crystal  symmetry  system  theory  remark  result
Be-Ti co-doped wurtzite AlN with 16.7% Be and 16.7% Ti on the cation sites  -  stress-free, one quasi-random Al32Be8Ti8N48 cell  r2SCAN meta-GGA  -  longitudinal bulk acoustic wave velocity along the c axis, open circuit 9.58 km s⁻¹
amorphous In-Ga oxide (In:Ga = 1:1)  -  O atom (bonded to 4 In; 3.32 Å from the defect) at interstitial H (charge +1; as a hydroxyl; nearest metals Ga at 2.5 Å, Ga at 2.7 Å, In at 2.7 Å, In at 2.7 Å and Ga at 2.8 Å)  LAK on r2SCAN geometries  such values missed their lab check; a learned potential made the glass  ¹⁷O quadrupole coupling C_Q (eQV_zz/h) 1.61 MHz
ZnGaInO4  P2/m  Se substituting for O (SeO), with its cations ordered, on the O site with 1 Ga + 3 In neighbours at a mean 2.15 Å, net spin 1 μB at charge +1 and 0 μB at charge 0, in a metastable form at charge +1  HISS  one charge is never the lowest (negative U); this method missed its lab check  (+1/0) CTL above the VBM 1.24 eV; (+1/0) CTL below the CBM 2.80 eV
alpha-quartz SiO2  -  C substituting for Si paired with Al substituting for Si (CSi–AlSi), charge -1  r2SCAN meta-GGA  -  O Bader charge (one atom, 0.6 Å from the defect center) -1.39 e; O Bader charge (one atom, 2.0 Å from the defect center) -1.40 e; O Bader charge (one atom, 2.3 Å from the defect center) -1.61 e; O Bader charge (one atom, 2.4 Å from the defect center) -1.38 e; O Bader charge (one atom, 2.6 Å from the defect center) -1.39 e; O Bader charge (one atom, 2.7 Å from the defect center) -1.61 e
dissociation of adsorbed C2H4 into 2 adsorbed CH2 on the Al/Sc-terminated Al3Sc(111) surface  -  -  RPBE//rev-vdW-DF2  -  barrier height from the adsorbed reactant to the transition state 1.41 eV; Ea,app (from the gas-phase reactant) 1.15 eV
Si(111), with one H on each top Si atom  -  band of the bend of SiH bonded to three Si (18 modes per cell), 1.2 nm² cell  DFT (PBEsol)  not checked against measurements; rough, from few k-points  IR intensity per cell summed over both in-plane directions 5600 km/mol
Cu2O(100) with 5.6 bridging OH/nm² (model of native copper oxide)  -  reaction [C4H9O3P]H* + HfCl4 → [C4H9O3P]HfCl3* + HCl at a full inhibitor layer of butylphosphonic acid (bound by BuPO3H2 + OH* → PC4H10O3* + H2O; 5.6 per nm²), less one molecule per cell,, 1.43 nm² cell  optB88-vdW//r2SCAN+rVV10  not checked against measurements; from a constrained structure, not a true saddle; the reference layer relaxed to a lower form  TS energy relative to separated reactants 0.93 eV; energy barrier with respect to the adsorbed state 1.62 eV
breakdown of Co(CH2CCH2)(CO)3 already adsorbed on cobalt (0001) into Co(CH2CCH2)(CO)2* and CO*  -  -  RPBE//rev-vdW-DF2  this method puts whole depositions too far uphill  reaction energy with each species adsorbed separately -0.45 eV
pair of neutral Y and Ru atoms in vacuum  -  lowest electronic state found, spin-unrestricted  scalar-relativistic LDA  unlike r2SCAN's  net number of unpaired spins at a separation of 0.4 Å 3; net number of unpaired spins at a separation of 0.45 Å 1
near-interface H interstitial at Al2O3 on GaN(0001)  -  1.3 Å into the GaN from interface 1, the Ga face, (0001), of GaN against Al2O3, bonded to 1 N at charge +1, bonded to 1 Ga at charge -1, Fermi level at the VBM of GaN, against H2 molecules  HSE06 hybrid DFT  one site in one model; the H stays a proton, with its electrons on the stack's own atoms; not checked against measurements  E^f (q = 0) 2.16 eV
YRuSi  Pnma  r2SCAN structure, axes b < a < c  HSE06 + Boltzmann transport with a constant mean free path  the same calculation in r2SCAN missed its lab check; so anisotropic that a polycrystal's value can lie far from the mean  ordinary low-field Hall coefficient RH for B ∥ a at 295 K (negative for electrons) 4.56 ×10⁻¹⁰ m³/C; initial slope dρ_H/dB of the ordinary Hall resistivity for B ∥ b at 295 K (negative if electron-like) 14.2 ×10⁻¹⁰ m³/C; low-field ordinary Hall coeff. (295 K, B ∥ c, n-type negative) 5.89 ×10⁻¹⁰ m³/C; 295 K ordinary Hall coeff. (low field, avg. over directions, − for electrons, + for holes) 8.22 ×10⁻¹⁰ m³/C
NiCp2 adsorbed on bare NiSi(010), in the setting Pnma, whose b is the shortest axis  -  coverage 0.89 per nm², intact  r2SCAN+rVV10  partly dissociated, with a bond stretched by over 18%; the thin slab distorts; the surface is metastable, as it has a lower form  d_min(C_ads-Si_surf) 1.94 angstrom; largest change in nickel-carbon bond length on adsorption 0.628 angstrom; largest change in carbon-carbon bond length on adsorption 0.148 angstrom; largest change in carbon-hydrogen bond length on adsorption 0.016 angstrom
gas-phase dissociative electron attachment e⁻ + ZnMe2(py) → ZnMe(py) + CH3⁻  -  py: pyridine  ωB97M-V//ωB97X-D3(BJ)  not checked against measurements  thermodynamic threshold energy at 0 K 2.99 eV
Sn on Ga's site with added H near the interface of amorphous SiO2 on amorphous InGaZnO4 (model 2)  -  2.5 Å into the amorphous InGaZnO4 from interface 1  HSE06 hybrid DFT  one site in one model; includes a wider rearrangement of the stack; not checked against measurements  energy released on binding a free H atom, with the Fermi level at the valence-band maximum of amorphous InGaZnO4 4.93 eV; binding energy of H relative to a free H atom (positive if bound), Fermi level at midgap of amorphous InGaZnO4 3.62 eV; H binding energy with EF at the conduction band edge of a-InGaZnO4 (free-atom reference, positive = bound) 2.31 eV
initially bare amorphous Al2O3, after replacing 9.9 O per nm² by 2 F each  -  1.11 nm² cell  r2SCAN+rVV10  a rebuilt layer, which a real surface needn't reach; one patch of a glass that a learned potential made; the slab may be too thin  change in the vacuum level from the unmodified surface, with potentials aligned deep in the slab 1.75 eV
the gas-phase protolysis Rh(acac)(cod) + HCOOH → Rh(HCOO)(cod) + Hacac  -  Hacac: acetylacetone (enol), acac: acetylacetonate, cod: 1,5-cyclooctadiene  transition-state theory with Eckart tunneling on ωB97M-V//ωB97X-D3(BJ)  this method missed its lab check on rates; overstated, as the saddle lies below the reactants  log10 k_HPL at 100 °C (k in cm³/molecule/s) -14.2; log10 k_HPL at 200 °C (k in cm³/molecule/s) -13.9; log10 k_HPL at 300 °C (k in cm³/molecule/s) -14.0; log10 k_HPL at 400 °C (k in cm³/molecule/s) -14.1
gas-phase dissociation GaH3(NCMe) → GaH2(NCMe) + H  -  NCMe: acetonitrile  B2GP-PLYP-D3(BJ)//ωB97X-D3(BJ)  not checked against measurements  D_0 3.44 eV
reaction [MnCl2(H2O)4] + Cl⁻ ⇌ [MnCl3(H2O)2]⁻ + 2 H2O in aqueous solution  -  -  ωB97M-V/SMD//B3LYP-D4 with 12 explicit outer waters  this method missed its lab check; the method's mean absolute error on like measurements is 1.8 log units  base-10 logarithm of the binding constant K at 25 °C -3.8; standard molar Gibbs energy of reaction at 25 °C 21.5 kJ/mol
monoclinic ZrO2  P2_1/c  Mg substituting for Zr paired with C substituting for O (MgZr–CO), charge +2, at a 3-fold site of O, C1 symmetry, local vibrational mode: the 3rd highest of 3  r2SCAN meta-GGA  its lab check passed, but had no case like this; may lie within the host's longitudinal optical band  ¹²C→¹³C isotope shift of the harmonic frequency for the defect's C atom -7.0 cm-1
ZrN  Fm-3m  W substituting for Zr (WZr), rich limits set by the pure elements or spontaneous vacancies, ignoring other compounds  RPBE on r2SCAN geometries  not checked against measurements  solution energy of W under Zr-rich conditions, relative to bulk W 3.31 eV; solution energy of W under N-rich conditions, relative to bulk W 1.34 eV
polar orthorhombic (Pca21) Hf0.5Zr0.5O2 with Gd on 6.25% of the cation sites, Sc on 6.25% of the cation sites and compensating vacancies on 3.12% of the O sites  -  stress-free, one quasi-random Hf14Zr14Gd2Sc2O62 cell  DFT-LDA  not checked against measurements; the polar phase is strongly distorted  Hill average of the bulk modulus, KH 205 GPa; arithmetic mean of the Voigt and Reuss shear moduli 87 GPa
the gas-phase dissociation SiCl2(NH3) → SiCl(NH3) + Cl  -  -  r2SCAN-D4//ωB97X-D3(BJ)  not checked against measurements  D_0 4.39 eV
clean tungsten (110) surface  -  reaction Mo(MeCp)(CO)2(NO) → Mo(MeCp)(CO)(NO)* + CO* (Mo(MeCp)(CO)2(NO) = dicarbonyl(methylcyclopentadienyl)(nitrosyl)molybdenum) at a full inhibitor layer of (dimethylamino)trimethylsilane (bound by SiMe3(NMe2) → SiC5H14N* + ½ H2; 2.0 per nm²), 1.48 nm² cell, gas at 10 Pa  transition-state theory on optB88-vdW//r2SCAN+rVV10  not checked against measurements; from a constrained structure, not a true saddle; the inhibitors move aside, over an unknown barrier; the top may be a constrained point on the way into the layer; with estimated vibrations  Arrhenius activation energy of the reaction from the adsorbed state at 250 °C 0.77 eV; log10 of the first-order rate constant for reaction of the adsorbed species, in s⁻¹, at 250 °C 4.6; log10 of the reaction probability at 250 °C -6.9
CH3CHCH2(ads) → CH3CHCH(ads) + H(ads) on Si-terminated NiSi2(111)  -  -  harmonic transition-state theory on RPBE//rev-vdW-DF2  -  200 °C forward rate constant, log10(k/s⁻¹) -0.9; 300 °C forward rate constant, log10(k/s⁻¹) 1.6; 400 °C forward rate constant, log10(k/s⁻¹) 3.3; common logarithm of the rate constant of the back reaction in s⁻¹ per site, at 300 °C and unit coverages 0.0; log10 of the reactive uptake coefficient per gas-surface collision at T = 300 °C -14.0